First-principles data

Compound	System	Theory	Remark	Result
RuCp2 adsorbed on bare Mo(110)	coverage 0.89 per nm², intact	r2SCAN+rVV10	partly dissociated, with a bond stretched by over 18%	largest Δd(Ru-C) on adsorption 2.529 Å; largest change in C-C bond length on adsorption 0.117 Å; largest Δd(C-H) on adsorption 0.024 Å
adsorbed Ru(EtCp)2 on an adsorbate-free Ta(110) surface	molecular adsorbate, areal density 0.81 nm⁻²	r2SCAN+rVV10	partly dissociated, with a bond stretched by over 18%; at best metastable, as a reacted form is lower in r2SCAN+rVV10	largest Δd(Ru-C) on adsorption 1.113 Å; largest change in C-C bond length on adsorption 0.140 Å